Calculated properties

cubic SrTiO₃:Y (Pm-3m) with Y_Sr on 3.7% of Sr sites, 6.2×10²⁰ cm⁻³ (periodic array of neutral dopants, at the undoped r2SCAN lattice, site symmetry m-3m) was studied in DFT (r2SCAN) (remark: not checked against measurements; forms that distort the whole host were lower), where its mean nearest-neighbor distance of Y equals 2.676 Å, its displacement of Y from the lattice site equals 0.00 Å and its mean nearest-neighbor distance of the replaced atom in the undoped host equals 2.762 Å.